Calculations on In4Se3S (space group P3m1) with PBE+D3 yield a frequency of the lowest Γ-point optical mode (negative values denote imaginary frequencies) of 20.84 1/cm.